MgZnO2 (Pmmm)
functional: PBEsol
lattice constant a: 3.005 Å
lattice constant b: 4.240 Å
lattice constant c: 8.993 Å

ordered HgS0.5Se0.5 (Pmc2_1)
functional: PET-MAD-S 1.6 (machine-learned potential)
energy of formation: -0.24 eV per atom

TaNbC2 (P-6m2), (11-20) surface, 7.4 Å film
functional: PBEsol
work function: 4.23 eV

NbTeSe, atomically thin sheet
functional: LDA
lattice constant a: 3.479 Å
mean distance to the nearest neighbour: 2.631 Å
height between the outermost atoms: 3.490 Å
mean distance from Te to its 3 nearest neighbours: 2.761 Å